{"formula": "AgNiO2", "case": "(100) slab, film thickness ~10 Å, plane indexed on the ordered lattice, Se replacing the outermost O atoms", "xc": "DFT (r2SCAN)", "remark": "doubtful", "WF [eV]": 4.96}